{"formula": "Co₂MnGd₂", "sg": "Immm", "xc": "HSE06", "remark": "doubtful: it relaxed to a cell whose proportions differ from the given one's by over 8%", "DOS within ~0.2 eV of EF [states/eV per atom]": 0.552, "spin polarization near EF [%]": 19.80, "largest single-site spin moment (m_max) [μB]": 7.558}
{"formula": "FrRbK2OBr2", "sg": "I4mm", "xc": "r2SCAN+D3(BJ)-ATM", "remark": "without LO-TO splitting", "maximum zone-center phonon frequency (no LO-TO splitting) [cm⁻¹]": 262}
{"formula": "SnZn₂AuSr", "sg": "I4mm", "xc": "vdW-DF-C09", "ΔHf [eV atom⁻¹]": -0.42}
{"formula": "SrCuIn2Ge", "sg": "I4mm", "xc": "PBEsol", "remark": "doubtful: two programs disagree under PBEsol", "ρ0λ along c [10⁻¹⁶ Ω m²]": 45.47}
{"formula": "PtSnZr₂Se₈", "sg": "P3m1", "xc": "HSE06+D3(BJ)", "theoretical bandgap energy [eV]": 0.57}
{"formula": "Sr2Sb2O7", "sg": "Imma", "xc": "MACE-MPA-0 (machine-learned potential)", "lowest Γ-point phonon frequency excluding acoustic modes (imaginary reported as negative) [cm⁻¹]": 49.13}
{"formula": "Pb₂SrCs₂Se₂S₂", "sg": "C2/m", "xc": "PBEsol", "bulk modulus K [GPa]": 19}
{"formula": "PtAg3", "sg": "Pm-3m", "case": "+2% biaxial strain in the (111) plane", "xc": "LDA (VWN)", "theoretical bandgap energy [eV]": 0.00}
{"formula": "AuCsTeSe₂", "sg": "C2/c", "xc": "r2SCAN+D3(BJ)-ATM", "hole conductivity effective mass (directional harmonic mean) [m_e]": 0.584}
{"formula": "YZn5Sb", "sg": "P4/mmm", "xc": "SevenNet-0 (machine-learned potential)", "shear modulus (VRH average) [GPa]": 9.58, "Hill-averaged Young's modulus [GPa]": 27.15, "elastic constant C11 [GPa]": 65.92, "elastic constant C12 [GPa]": 50.56, "elastic constant C13 [GPa]": 43.51, "elastic constant C33 [GPa]": 88.41}
{"formula": "Ni5Ag", "sg": "P4/mmm", "case": "on the lattice of Pd5Ag", "xc": "r2SCAN", "remark": "doubtful: a control may not isolate what it is meant to, or may not be quite as described; without LO-TO splitting", "maximum zone-center phonon frequency (no LO-TO splitting) [cm⁻¹]": 203}
{"formula": "MoHfGe₂", "sg": "R3̄m", "xc": "PBEsol", "ΔHf [eV atom⁻¹]": -0.12}